trigonal Si2SbAs3O14 [P3] by PBE => volume 13.9 A^3/atom
orthorhombic GaTeCl [Pnnm], atomically thin sheet, 1 layer by r2SCAN+D3(BJ) => electron effective mass m* 0.31 m0
C [Fd-3m], (111) surface, 16.5 Å film, hydrogen-capped by r2SCAN+rVV10 (remark: doubtful: it includes the strain energy of another functional's geometry) => surface energy γ relative to the bulk crystal and gas-phase H2 -0.696 J/m^2
rhombohedral ordered AlSe0.5S0.5 [R3m], atomically thin sheet, 1 layer by PET-MAD-S 1.6 (machine-learned potential) (remark: doubtful: it includes the strain energy of another functional's geometry) => formation energy -0.91 eV atom⁻¹